Computed values

At the r2SCAN level, Zn replacing Si near the interface of an amorphous SiO<sub>2</sub> layer on amorphous InGaZnO<sub>4</sub> (at a depth of 2.3 Å in amorphous SiO<sub>2</sub> from interface 1, 4-fold coordinated by O) (remark: one site in one model; includes a wider rearrangement of the stack; involves a charge at which the stack's own anions bond to each other; not converged with the cell's size; the same calculation in HSE06 missed its lab check) shows a transition level above valence band of amorphous InGaZnO4 (+1/0) of 0.37 eV and a transition level above valence band of amorphous InGaZnO4 (0/-1) of 1.35 eV.